DFT results

Calculations on RbOsOBr4 (space group No. 12) with hybrid DFT (HSE06) yield a calculated monolayer bandgap Eg of 1.19 eV. With r²SCAN+rVV10 with HSE06 band edges, we obtain for Te vacancy in Zn2TeSe (space group Cm) (site 2a at 0.68 0 0.54, in the growth that favours it most) (remark: further charges may be stable) an E_form at the VBM (q = +2) of 0.71 eV, an E_form at the VBM (q = +1) of 2.10 eV, an E_form at the VBM (q = 0) of 2.50 eV, an E_form at the VBM (q = -1) of 4.22 eV, an E_form at the VBM (q = -2) of 5.75 eV and an E_form at the VBM (q = -3) of 8.56 eV.